Simulation summary

| Formula | Symmetry | Theory | Remark | Result |
|---|---|---|---|---|
| Cr10MnCu | C2/m, no. 12 | r2SCAN+rVV10 | doubtful | volume 13 Å³/atom |
| RbLuIn2I6 | R3, no. 146 | PBEsol | - | Debye temperature from elastic wave velocities 63.79 K |
| Pd2AuCu3 | P4/mmm, no. 123 | PBEsol | - | wavenumber of the lowest-lying optical phonon at the Brillouin zone centre (negative if imaginary) 91.98 1/cm |
| Na2BaSrBi2 | P-4m2, no. 115 | r²SCAN | - | volume 41 Å³/atom |